At the r2SCAN with hybrid band edges level, Lu0.8Hf0.2O1.6 in contact with GaN (remark: a learned potential made the glass) shows a hole barrier height of 1.361 eV.